Computed values

Calculations on an In atom (neighbours O at 2.10, 2.12, 2.15, 2.16, 2.23 and 2.56 Å; nearest metal Ga at 3.09 Å; 2.56 Å from the defect) at interstitial H (charge +1; as a hydroxyl; nearest metals Zn at 2.5 Å, In at 2.6 Å, Zn at 2.6 Å, In at 2.8 Å and In at 3.0 Å) in reduced-density amorphous InGaZnO₄ (ρ = 4.75 g cm⁻³) with r2SCAN ΔSCF (remark: not checked against measurements; a learned potential made the glass; without the cell's charged background, about 0.2 eV higher per unit of positive charge) yield a core-level In 3d binding-energy shift (relative to its element's mean in the defect-free film) of 0.26 eV.